[HSE06 + spin-orbit coupling] SrTeS2 (C2/c): ni at 900 K = 3.7e+16 cm^-3
[HSE06 + spin-orbit coupling] hexagonal YAl₃C₃ (No. 194): ni at 300 K = 1.2e+14 cm^-3, ni at 600 K = 1.2e+17 cm^-3, ni at 900 K = 1.7e+18 cm^-3
[HSE06 + spin-orbit coupling] monoclinic IrSiTe (No. 14): ni at 900 K = 2.6e+16 cm^-3
[HSE06 + spin-orbit coupling] rhombohedral germanium(II) selenide (No. 166): ni at 300 K = 3.1e+17 cm^-3, ni at 600 K = 6.4e+18 cm^-3, ni at 900 K = 2.2e+19 cm^-3
[r²SCAN + spin-orbit coupling] Ba2Zn2O2TeSe (P3m1): ni at 600 K = 1.9e+14 cm^-3, ni at 900 K = 1.7e+16 cm^-3
[HSE06 + spin-orbit coupling] tetragonal Ag₂CuAsSe₄ (No. 82): ni at 300 K = 9.3e+14 cm^-3, ni at 600 K = 1.9e+17 cm^-3, ni at 900 K = 2.2e+18 cm^-3
[HSE06 + spin-orbit coupling] tetragonal SrCaSb (No. 139): ni at 300 K = 6.4e+14 cm^-3, ni at 600 K = 6.6e+17 cm^-3, ni at 900 K = 8.9e+18 cm^-3
[HSE06 + spin-orbit coupling] CaMg2Bi2 (P-3m1): ni at 300 K = 2.1e+14 cm^-3, ni at 600 K = 1.5e+17 cm^-3, ni at 900 K = 1.9e+18 cm^-3